Calculated properties

r2SCAN+D4 predicts that TiAg2 (P-3m1) has a largest atomic moment of 0.40 μB, a magnetisation of 0.00 T, a size of the spin polarisation at Fermi level of 0.00 % and a lead of parallel spins over the best other order of -10 meV per magnetic atom.